HSE run on monoclinic GaZnAg3Mg (P21/m, monoclinic) finished: computed band gap = 0.0 eV
GGA-PBEsol run on tetragonal Co2CsP2(100) (I4/mmm, tetragonal), d_slab = 7.3 Å finished: magnetic moment = 0.1 μB/atom
OFR2 run on cubic AuSr6Ba2 (Fm-3m, cubic) finished: computed band gap = 0.0 eV
TASK run on trigonal IrCdRbCl6 (P312, trigonal) (remark: doubtful) finished: electron effective mass = 6.53 m_e